Q: What does harmonic transition-state theory on rev-vdW-DF2 give for the dissociation of Ti(cyclo[CCHCHCHCH])Cl3* into TiCl3* and cyclo[CCHCHCHCH]* on Si/Ti-terminated Ti5Si3(0001) (remark: this method missed its lab check on barriers; a bond is so stretched that an adsorbate may be little more than its pieces; the program warned about an electronic state)?
A: The 200 °C forward rate constant, log10(k/s⁻¹) is 8.7, the 300 °C forward rate constant, log10(k/s⁻¹) is 9.5 and the 400 °C forward rate constant, log10(k/s⁻¹) is 10.0.

Task: estimate the harmonic transition-state theory on RPBE//rev-vdW-DF2 result for the reaction Ni(CH2CHCH2)(Cp)* → Ni(CH2CHCH)(Cp)* + H* on Ni/Si-terminated NiSi(010) (axes b < a < c).
Answer: 200 °C forward rate constant, log10(k/s⁻¹) 5.9, 300 °C forward rate constant, log10(k/s⁻¹) 7.2, 400 °C forward rate constant, log10(k/s⁻¹) 8.2 and log10 γ at 300 °C, γ = reaction probability per gas-surface collision -6.7

Q: What does harmonic transition-state theory on RPBE//rev-vdW-DF2 give for CH3CCHC(CH2)O* → CH2CCHC(CH2)O* + H* on η2-CuAl(001) (Al/Cu-terminated, axis convention b < c < a)?
A: The 200 °C forward rate constant, log10(k/s⁻¹) is -3.4, the 300 °C forward rate constant, log10(k/s⁻¹) is -0.7, the 400 °C forward rate constant, log10(k/s⁻¹) is 1.2 and the log10(k_rev/s⁻¹) at 300 °C, per site at unit coverages is 4.7.

Task: estimate the harmonic transition-state theory on r²SCAN+rVV10//rev-vdW-DF2 result for the reaction Sc(Me-amd)Cp2* → Sc(CH3NC(CH3)NCH2)Cp2* + H* on Al/Sc-terminated Al3Sc(111) precovered with 6.9 CH3 per nm² (2.03 nm² cell, Me-amd: N,N'-dimethylacetamidinate) (remark: the same calculation in rev-vdW-DF2 missed its lab check on clean surfaces' barriers; may be too fast, as any rise to the separated fragments isn't counted).
Answer: 200 °C forward rate constant, log10(k/s⁻¹) -6.1, 300 °C forward rate constant, log10(k/s⁻¹) -2.9, 400 °C forward rate constant, log10(k/s⁻¹) -0.7 and log10 γ (reaction probability per gas-phase collision with the surface, no blocking by the layer, 300 °C) -16.1

Q: What does harmonic transition-state theory on r²SCAN+rVV10//rev-vdW-DF2 give for CH3* → CH2* + H* over Co/Si-terminated CoSi(100) already carrying 6.8 CH3/nm² (surface cell area 1.17 nm²) (remark: the same calculation in rev-vdW-DF2 missed its lab check on clean surfaces' barriers; the layer rearranges into a higher form than its reference, and a lower one may exist; the slab's lower magnetic state isn't used)?
A: The 200 °C forward rate constant, log10(k/s⁻¹) is 9.0, the 300 °C forward rate constant, log10(k/s⁻¹) is 9.7, the 400 °C forward rate constant, log10(k/s⁻¹) is 10.2 and the log10(k_rev/s⁻¹) at 300 °C, per site at unit coverages is 11.6.

Task: estimate the harmonic transition-state theory on r²SCAN+rVV10//rev-vdW-DF2 result for the reaction HfCpCl3* + H* → HfCpCl2* + HCl* on Hf/N-terminated HfN(100) (remark: the same calculation in rev-vdW-DF2 missed its lab check on barriers; freeing the products takes more than this barrier; only an estimate, as no saddle converged; a reactant or product has no intact minimum).
Answer: log10 of the forward rate constant in s⁻¹ at 200 °C, per site at unit coverages -18.5, log10 of the forward rate constant in s⁻¹ at 300 °C, per site at unit coverages -12.9 and log10 of the forward rate constant in s⁻¹ at 400 °C, per site at unit coverages -9.0

Q: What does harmonic transition-state theory on optB88-vdW//rev-vdW-DF2 give for the reaction Ir(Me-amd)(CO)2* → Ir(Me-amd)(CO)* + CO* on Ir(111) precovered with 5.6 NH per nm² (1.61 nm² cell, Me-amd: N,N'-dimethylacetamidinate) (remark: the same calculation in rev-vdW-DF2 missed its lab check on clean surfaces' barriers; the layer has a lower arrangement that the search missed; the saddle has no imaginary mode on a rigid slab; the layer rearranges into a higher form than its reference, and a lower one may exist; the search may have missed a lower arrangement of the layer; may be too fast, as any rise to the separated fragments isn't counted)?
A: The 200 °C forward rate constant, log10(k/s⁻¹) is 6.3, the 300 °C forward rate constant, log10(k/s⁻¹) is 7.5, the 400 °C forward rate constant, log10(k/s⁻¹) is 8.3 and the log10 γ (reaction probability per gas-phase collision with the surface, no blocking by the layer, 300 °C) is 0.0.

Task: estimate the harmonic transition-state theory on r²SCAN+rVV10//rev-vdW-DF2 result for the elementary step Rh(CH2CHCH2)(CO)2* → Rh(CO)2* + CH2CHCH2* over Rh(211) in the presence of 7.5 preadsorbed NH species per nm² (surface cell area 1.07 nm²) (remark: the same calculation in rev-vdW-DF2 missed its lab check on clean surfaces' barriers; the layer rearranges into a higher form than its reference, and a lower one may exist; the slab's lower magnetic state isn't used; may be too fast, as any rise to the separated fragments isn't counted).
Answer: 200 °C forward rate constant, log10(k/s⁻¹) 8.2, 300 °C forward rate constant, log10(k/s⁻¹) 9.1, 400 °C forward rate constant, log10(k/s⁻¹) 9.7 and log10 γ (reaction probability per gas-phase collision with the surface, no blocking by the layer, 300 °C) 0.0

Q: What does harmonic transition-state theory on rev-vdW-DF2 give for the dissociation of adsorbed SiH3N(CH3)2 into adsorbed SiH2N(CH3)2 and H on the I-covered, Si-terminated TaSi2(10-12) surface (6.5 I nm⁻²) (surface cell area 1.53 nm²) (remark: this method missed its lab check on clean surfaces' barriers; the surface itself rearranges; an adsorbed state may be short-lived; it may split as it lands; the search may have missed a lower arrangement of the layer; may be too fast, as any rise to the separated fragments isn't counted)?
A: The 200 °C forward rate constant, log10(k/s⁻¹) is -8.7, the 300 °C forward rate constant, log10(k/s⁻¹) is -5.6 and the 400 °C forward rate constant, log10(k/s⁻¹) is -3.4.

Task: estimate the harmonic transition-state theory on RPBE//rev-vdW-DF2 result for the reaction HMe-amd* → Me-amd* + H* on Co(0001) (HMe-amd: N,N'-dimethylacetamidine, Me-amd: N,N'-dimethylacetamidinate) (remark: the reactant is unbound in this method, so this means little).
Answer: 200 °C forward rate constant, log10(k/s⁻¹) 12.8, 300 °C forward rate constant, log10(k/s⁻¹) 13.1 and 400 °C forward rate constant, log10(k/s⁻¹) 13.1

Task: estimate the harmonic transition-state theory on RPBE//rev-vdW-DF2 result for SiCl2* dissociation into SiCl* + Cl* on ScSi(010) (Sc/Si termination, c < a < b setting) (remark: the saddle is mainly another motion than the bond's breaking).
Answer: 200 °C forward rate constant, log10(k/s⁻¹) 12.6, 300 °C forward rate constant, log10(k/s⁻¹) 12.6 and 400 °C forward rate constant, log10(k/s⁻¹) 12.6

Q: What does harmonic transition-state theory on rev-vdW-DF2 give for the elementary step (CH3)2NNH2* → N(CH3)2* + NH2* over Ru(0001) in the presence of 2.9 preadsorbed CH2CHCH2 species per nm² (surface cell area 1.02 nm²) (remark: this method missed its lab check on clean surfaces' barriers; may be too fast, as any rise to the separated fragments isn't counted)?
A: The 200 °C forward rate constant, log10(k/s⁻¹) is 9.2, the 300 °C forward rate constant, log10(k/s⁻¹) is 9.9 and the 400 °C forward rate constant, log10(k/s⁻¹) is 10.4.